Computed values

r2SCAN with HSE06 band edges predicts that Pd2Si on 6H-SiC(000-1) (remark: this method failed its lab check) has an Ec − EF at the interface of 0.79 eV and an EF − Ev at the interface of 2.12 eV.
r2SCAN+rVV10 with HSE06 band edges gives a Sn(100) coating on zircon-structured HfSiO₄(101) an Ec − EF at the interface of 3.65 eV.
r2SCAN with HSE06 band edges gives the ScCu₂Ga–AlN(0001) interface (remark: this method failed its lab check) an Ec − EF at the interface of 2.67 eV and an EF − Ev at the interface of 2.94 eV.
r2SCAN+rVV10 with HSE06 band edges predicts that I4/mmm VNi₃(001) on an Ibam SiS₂(010) substrate (remark: this method failed a lab check: a barrier's change between two metals on one substrate) has an Ec − EF at the interface of 2.17 eV and an EF − Ev at the interface of 1.70 eV.
r2SCAN+rVV10 with HSE06 band edges predicts that P2₁/m MoTe₂(001) on a P4₂/mnm GeO₂(100) substrate (remark: this method failed a lab check: a barrier's change between two metals on one substrate) has an Ec − EF at the interface of -0.01 eV and an EF − Ev at the interface of 3.76 eV.
r2SCAN+rVV10 with HSE06 band edges gives Pm3̄m NbIr₃(111) on a P3̄m1 CaMg₂Bi₂(0001) substrate (remark: this method failed a lab check: a barrier's change between two metals on one substrate) an Ec − EF at the interface of 0.21 eV.
r2SCAN with HSE06 band edges predicts that the W–AlGaSb₂(001) interface (remark: this method failed a lab check: a barrier's change between two contacts on one III–V crystal; this method failed a lab check: a barrier's change between two nitrides or other such compounds on Si or Ge) has an Ec − EF at the interface of 0.61 eV and an EF − Ev at the interface of 0.24 eV.
r2SCAN with hybrid band edges predicts that amorphous Ge0.6Mg0.4O1.37N0.15 on GaN (remark: a learned potential made the glass; this method failed a lab check: barrier for electrons) has an electron injection barrier of 1.025 eV.
r2SCAN with HSE06 band edges predicts that ZrZn on 3C-SiC(001) (remark: this method failed its lab check) has an Ec − EF at the interface of 0.16 eV and an EF − Ev at the interface of 2.06 eV.
r2SCAN with HSE06 band edges predicts that HfIr3 on SiGe(110) (remark: this method failed its lab check) has an Ec − EF at the interface of 0.73 eV and an EF − Ev at the interface of 0.30 eV.
r2SCAN+rVV10 with HSE06 band edges gives NiAl(110) on ZnO(11−20) (wurtzite structure) an Ec − EF at the interface of -0.08 eV.
r2SCAN+rVV10 with HSE06 band edges predicts that monolayer MoTe2 on TaC(100) (remark: this method failed a lab check: a barrier's change between two contacts, against spectra) has an Ec − EF at the interface of 0.258 eV and an EF − Ev at the interface of 1.118 eV.
r2SCAN with HSE06 band edges predicts that the VNi₃–F-terminated diamond(111) interface (remark: this method failed its lab check) has an Ec − EF at the interface of 1.43 eV and an EF − Ev at the interface of 3.87 eV.
r2SCAN with HSE06 band edges predicts that the Ca₅Ag₃–AlGaAs₂(001) interface (remark: this method failed its lab check) has an Ec − EF at the interface of 0.81 eV and an EF − Ev at the interface of 0.93 eV.
r2SCAN with HSE06 band edges predicts that the YNi–α-Ga₂O₃(0001) interface (remark: this method failed its lab check) has an Ec − EF at the interface of 0.05 eV and an EF − Ev at the interface of 4.57 eV.
r2SCAN+rVV10 with HSE06 band edges gives Ni(001) on Nb2O5(111) (B-type pentoxide structure) an Ec − EF at the interface of 0.50 eV.
r2SCAN with HSE06 band edges gives the Pt₂Sn₃–Ge(111) interface (remark: this method failed its lab check) an Ec − EF at the interface of 0.68 eV and an EF − Ev at the interface of -0.03 eV.
DFT (r2SCAN) predicts that Er₃Si₅(0001)/Si(111) interface with Ge substituted for Si (1.3×10¹⁴ atoms/cm²) (remark: an idealized interface; this method failed its lab check) has an electron barrier height of 0.09 eV and a ΦBp of 0.69 eV.
r2SCAN+rVV10 with HSE06 band edges gives P2₁/m Ta₂Se₃(101̄) on a Fd3̄m Mg₂GeO₄(110) substrate (remark: this method failed a lab check: a barrier's change between two metals on one substrate) an Ec − EF at the interface of 1.12 eV and an EF − Ev at the interface of 4.13 eV.
r2SCAN+rVV10 with HSE06 band edges gives W(110) on HfO2(111) (baddeleyite structure) an Ec − EF at the interface of 1.82 eV.
r2SCAN+rVV10 with HSE06 band edges predicts that a W(110) coating on rhombohedral oxyfluoride-structured YOF(0001) has an Ec − EF at the interface of 2.77 eV.
r2SCAN+rVV10 with HSE06 band edges gives Fm-3m Co2MnAl(100) on Fm-3m SrS(100) (remark: this method failed a lab check: a barrier's change between two metals on one substrate) an Ec − EF at the interface of 0.71 eV and an EF − Ev at the interface of 2.71 eV.
r2SCAN with HSE06 band edges predicts that the TaN–H-terminated diamond(001) interface (remark: this method failed its lab check) has an Ec − EF at the interface of 4.55 eV and an EF − Ev at the interface of 0.75 eV.
r2SCAN+rVV10 with HSE06 band edges gives Fm3̄m TiC(100) on a P4₂/mnm TiO₂(100) substrate (remark: this method failed a lab check: a barrier's change between two metals on one substrate) an Ec − EF at the interface of 0.74 eV and an EF − Ev at the interface of 2.63 eV.
r2SCAN with HSE06 band edges predicts that the AuGa–GaSb(001) interface (remark: this method failed its lab check) has an Ec − EF at the interface of 0.43 eV and an EF − Ev at the interface of 0.11 eV.
r2SCAN+rVV10 with HSE06 band edges predicts that a Pt₃Sn(111) coating on SiO₂(0001) (quartz type) has an Ec − EF at the interface of 2.94 eV.
r2SCAN+rVV10 with HSE06 band edges predicts that the Ta(111)–1L MoSe₂ interface (remark: this method failed a lab check: a barrier's change between two contacts, against spectra) has an Ec − EF at the interface of 0.726 eV and an EF − Ev at the interface of 1.08 eV.
r2SCAN with HSE06 band edges predicts that the YZn–GaN(0001) interface (remark: this method failed its lab check) has an Ec − EF at the interface of 0.09 eV and an EF − Ev at the interface of 3.06 eV.
r2SCAN+rVV10 with HSE06 band edges predicts that Cmcm ScSi(111) on a F4̄3m SiC(110) substrate (remark: this method failed a lab check: a barrier's change between two metals on one substrate) has an Ec − EF at the interface of 0.69 eV and an EF − Ev at the interface of 1.54 eV.
r2SCAN+rVV10 with HSE06 band edges predicts that the TaS₂–1L α-In₂Se₃ (octahedral In down) interface (remark: this method failed a lab check: a barrier's change between two contacts, against spectra) has an Ec − EF at the interface of 0.656 eV and an EF − Ev at the interface of 0.882 eV.
r2SCAN+rVV10 with HSE06 band edges predicts that P3̄m1 Ag₂F(101̄0) on a Fm3̄m Rb₂S(110) substrate (remark: this method failed a lab check: a barrier's change between two metals on one substrate) has an Ec − EF at the interface of 1.80 eV and an EF − Ev at the interface of 1.16 eV.
r2SCAN with HSE06 band edges gives ZrNi2Si2 on In2AsP(001) (remark: this method failed its lab check) an Ec − EF at the interface of 0.10 eV and an EF − Ev at the interface of 0.65 eV.